When a surface Si atom (bonded to Si and 2 Ge, and to Cl of the adsorbate; 0.7 Å below the adsorbate-free surface's top heavy atom) beside intact adsorbed MoO2Cl2 on clean Si0.5Ge0.5(100)-p(2×2) with buckled dimers (adsorption density 0.82 nm⁻²) is calculated with PBEsol ΔSCF on r2SCAN+rVV10 geometries (remark: its lab check passed, but had no case like this; one random arrangement of the alloy; at best metastable, as a reacted form is lower), the Si 2p3/2 core-level binding energy (CLBE, from the surface's pre-adsorption vacuum level, aligned to one measured peak) is 104.89 eV and the Si 2p3/2 binding energy shift relative to the substrate peak is 0.60 eV.